Simulation summary

According to G0W0@ωB97X-D3(BJ)//ωB97X-D3(BJ), gaseous Mo(allyl)2 (name: bis(allyl)molybdenum) (remark: not checked against measurements; a ground state's spin is unsure) has a binding energy of occupied level 7 (counted from the highest, with levels of like energy grouped) of 10.2 eV, a binding energy of occupied level 8 (counted from the highest, with levels of like energy grouped) of 11.5 eV, a binding energy of occupied level 9 (counted from the highest, with levels of like energy grouped) of 13.0 eV, a binding energy of occupied level 10 (counted from the highest, with levels of like energy grouped) of 13.3 eV, a binding energy of occupied level 11 (counted from the highest, with levels of like energy grouped) of 14.3 eV and a binding energy of occupied level 12 (counted from the highest, with levels of like energy grouped) of 15.9 eV.
According to G0W0@ωB97X-D3(BJ)//ωB97X-D3(BJ), gaseous (CF3)2CHOH (name: hexafluoroisopropanol) has a binding energy of occupied level 7 (counted from the highest, with levels of like energy grouped) of 16.5 eV, a binding energy of occupied level 8 (counted from the highest, with levels of like energy grouped) of 16.8 eV, a binding energy of occupied level 9 (counted from the highest, with levels of like energy grouped) of 17.2 eV, a binding energy of occupied level 10 (counted from the highest, with levels of like energy grouped) of 17.4 eV and a binding energy of occupied level 11 (counted from the highest, with levels of like energy grouped) of 17.9 eV.
At the G0W0@ωB97X-D3(BJ)//ωB97X-D3(BJ) level, gaseous NbS (name: niobium monosulfide) (remark: not checked against measurements) shows a binding energy of occupied level 7 (counted from the highest, with levels of like energy grouped) of 38.5 eV.
According to G0W0@ωB97X-D3(BJ)//ωB97X-D3(BJ), gaseous TaO(NH2) (name: amidooxotantalum) (remark: not checked against measurements; spin-contaminated) has a binding energy of occupied level 7 (counted from the highest, with levels of like energy grouped) of 26.9 eV and a binding energy of occupied level 8 (counted from the highest, with levels of like energy grouped) of 27.3 eV.
According to G0W0@ωB97X-D3(BJ)//ωB97X-D3(BJ), gaseous Si(CF3)Cl3 (name: trichloro(trifluoromethyl)silane) has a binding energy of occupied level 7 (counted from the highest, with levels of like energy grouped) of 15.5 eV, a binding energy of occupied level 8 (counted from the highest, with levels of like energy grouped) of 16.0 eV, a binding energy of occupied level 9 (counted from the highest, with levels of like energy grouped) of 17.1 eV and a binding energy of occupied level 10 (counted from the highest, with levels of like energy grouped) of 17.8 eV.
At the G0W0@ωB97X-D3(BJ)//ωB97X-D3(BJ) level, gaseous NEtMe2 (name: ethyldimethylamine) shows a binding energy of occupied level 7 (counted from the highest, with levels of like energy grouped) of 14.8 eV, a binding energy of occupied level 8 (counted from the highest, with levels of like energy grouped) of 15.5 eV, a binding energy of occupied level 9 (counted from the highest, with levels of like energy grouped) of 16.3 eV and a binding energy of occupied level 10 (counted from the highest, with levels of like energy grouped) of 19.2 eV.
According to G0W0@ωB97X-D3(BJ)//ωB97X-D3(BJ), gaseous NHBr2 (name: dibromoamine) has a binding energy of occupied level 7 (counted from the highest, with levels of like energy grouped) of 16.7 eV.
At the G0W0@ωB97X-D3(BJ)//ωB97X-D3(BJ) level, gaseous NEtMe (name: ethylmethylaminyl radical) (remark: not checked against measurements) shows a binding energy of occupied level 7 (counted from the highest, with levels of like energy grouped) of 14.9 eV, a binding energy of occupied level 8 (counted from the highest, with levels of like energy grouped) of 15.4 eV, a binding energy of occupied level 9 (counted from the highest, with levels of like energy grouped) of 15.8 eV, a binding energy of occupied level 10 (counted from the highest, with levels of like energy grouped) of 16.0 eV, a binding energy of occupied level 11 (counted from the highest, with levels of like energy grouped) of 16.6 eV and a binding energy of occupied level 12 (counted from the highest, with levels of like energy grouped) of 19.2 eV.
At the G0W0@ωB97X-D3(BJ)//ωB97X-D3(BJ) level, gaseous ReO3(NH2) (name: amidotrioxorhenium) (remark: not checked against measurements) shows a binding energy of occupied level 7 (counted from the highest, with levels of like energy grouped) of 15.1 eV, a binding energy of occupied level 8 (counted from the highest, with levels of like energy grouped) of 15.7 eV, a binding energy of occupied level 9 (counted from the highest, with levels of like energy grouped) of 16.6 eV, a binding energy of occupied level 10 (counted from the highest, with levels of like energy grouped) of 18.5 eV, a binding energy of occupied level 11 (counted from the highest, with levels of like energy grouped) of 28.0 eV and a binding energy of occupied level 12 (counted from the highest, with levels of like energy grouped) of 29.1 eV.
At the G0W0@ωB97X-D3(BJ)//ωB97X-D3(BJ) level, gaseous Cr(CO)4(NH3) (name: amminetetracarbonylchromium) (remark: not checked against measurements) shows a binding energy of occupied level 7 (counted from the highest, with levels of like energy grouped) of 14.8 eV, a binding energy of occupied level 8 (counted from the highest, with levels of like energy grouped) of 15.3 eV, a binding energy of occupied level 9 (counted from the highest, with levels of like energy grouped) of 15.7 eV, a binding energy of occupied level 10 (counted from the highest, with levels of like energy grouped) of 17.7 eV, a binding energy of occupied level 11 (counted from the highest, with levels of like energy grouped) of 18.1 eV and a binding energy of occupied level 12 (counted from the highest, with levels of like energy grouped) of 18.2 eV.
According to G0W0@ωB97X-D3(BJ)//ωB97X-D3(BJ), gaseous Ni(vtms)(CO)3 (name: tricarbonyl(vinyltrimethylsilane)nickel) (remark: not checked against measurements) has a binding energy of occupied level 7 (counted from the highest, with levels of like energy grouped) of 11.2 eV, a binding energy of occupied level 8 (counted from the highest, with levels of like energy grouped) of 13.7 eV, a binding energy of occupied level 9 (counted from the highest, with levels of like energy grouped) of 14.3 eV, a binding energy of occupied level 10 (counted from the highest, with levels of like energy grouped) of 14.6 eV, a binding energy of occupied level 11 (counted from the highest, with levels of like energy grouped) of 14.6 eV and a binding energy of occupied level 12 (counted from the highest, with levels of like energy grouped) of 14.7 eV.
According to G0W0@ωB97X-D3(BJ)//ωB97X-D3(BJ), gaseous Mo(C6H6) (name: (benzene)molybdenum) (remark: not checked against measurements) has a binding energy of occupied level 7 (counted from the highest, with levels of like energy grouped) of 14.4 eV, a binding energy of occupied level 8 (counted from the highest, with levels of like energy grouped) of 15.5 eV, a binding energy of occupied level 9 (counted from the highest, with levels of like energy grouped) of 16.9 eV, a binding energy of occupied level 10 (counted from the highest, with levels of like energy grouped) of 19.2 eV, a binding energy of occupied level 11 (counted from the highest, with levels of like energy grouped) of 23.1 eV and a binding energy of occupied level 12 (counted from the highest, with levels of like energy grouped) of 25.6 eV.